Calculated properties

We ran DFT-r2SCAN on an In atom (neighbours O at 2.02, 2.10, 2.16, 2.17 and 2.22 Å; nearest metal Ga at 2.92 Å; 2.42 Å from the defect) at an O vacancy (charge +2; the missing O was bonded to 3 In and 1 Ga; nearest metals Ga at 2.1 Å, In at 2.3 Å, In at 2.4 Å, In at 2.5 Å and Zn at 3.1 Å) in amorphous InGaZnO4 (remark: such values missed their lab check, which had only other elements; a learned potential made the glass; includes a lasting rearrangement of the glass; the sign means little, as η is near 1) and found that its quadrupole coupling C_Q of ¹¹⁵In is -179 MHz and its field-gradient asymmetry η is 0.98. When an In atom (bonded to 5 O at 2.08 to 2.27 Å) in amorphous In-Ga-Zn oxide (In:Ga:Zn = 4:1:1) (defect-free, quenched sample 2) is calculated with r2SCAN with semicore states (remark: such values missed their lab check, which had only other elements; a learned potential made the glass), the quadrupole coupling C_Q of ¹¹⁵In is -104 MHz.